Calculated properties

1. LiUO3Cl in Imma, ion: O, by: vacancy, directions: 1: a search for hops corrected in HSE06 (with a learned potential, which alone relaxed some or all structures) O vacancy migration barrier along the lowest-energy path (HSE06) 0.12 eV
2. orthorhombic Li₄O₆TeZn in Fdd2: HSE06 (on a learned potential's structures, which DFT didn't relax again where its forces were small, with any size correction from that potential's own relaxations, and in HSE06's lattice) (remark: here with no correction for the supercell's size) O vacancy migration barrier along the lowest-energy path (HSE06) 2.19 eV
3. α-tin(II) oxide in P4/nmm, ion: O, by: vacancy, directions: 1: a search for hops corrected in HSE06 (with a learned potential, which alone relaxed some or all structures) (remark: here with no correction for the supercell's size) O vacancy migration barrier along the lowest-energy path (HSE06) 0.34 eV
4. monoclinic B₄O₈Th in C2/c, ion: O, by: vacancy, directions: 1: HSE06 (on a learned potential's structures, which DFT didn't relax again where its forces were small, with any size correction from that potential's own relaxations, and in HSE06's lattice) O vacancy migration barrier along the lowest-energy path (HSE06) 2.33 eV